Calculated properties

[r²SCAN with HSE06 band edges] CaSr2O3 (space group P-3m1, trigonal), Eu-for-Ca substitution (Eu_{Ca}), optimal growth conditions for forming the defect: E_f(q = 0, E_F = E_VBM) = 0.08 eV
[r²SCAN+rVV10] Au2ZnCl8 (space group C2/c, monoclinic), 197Au Mössbauer parameters: Au Mössbauer ΔE_Q = -0.47 mm/s, Au-site V_zz = -4.06 ×10²¹ V/m², asymmetry parameter η of the Au EFG tensor = 0.78
[r²SCAN + SOC] ZnIr2CoSc4 (space group R-3m, rhombohedral): MAE density = 0.64 MJ/m³, magnetocrystalline anisotropy energy = 0.54 meV per magnetic atom
[r²SCAN+U] PbCo2H3P3O9 (space group Cm, monoclinic): rms vibrational amplitude of O in the a direction at 298 K = 0.115 Å, root mean square displacement (RMSD) of O along the crystallographic b axis at 298 K = 0.116 Å, root-mean-square displacement of oxygen along the c axis at 298 K = 0.116 Å
[r²SCAN] Yb2Au (space group Pnma), 197Au Mössbauer spectrum: Au Mössbauer ΔE_Q = -0.91 mm/s, Au-site V_zz = -8.36 ×10²¹ V/m², asymmetry parameter η of the Au EFG tensor = 0.39
[r²SCAN] HgPd3Mg2 (space group Cmmm, orthorhombic): magnitude of C_Q(Hg) = 62.9 MHz, Hg NQR frequency ν_NQR (highest line) = 32.5 MHz
[r²SCAN] ScMn2Sr3O9 (space group P-3m1, trigonal): Weiss temperature θ_W = -67 K
[r²SCAN+rVV10] P21/c Co2Al9(101) on P21/c NdCuS2(001): interface dipole potential step ΔV = -0.16 eV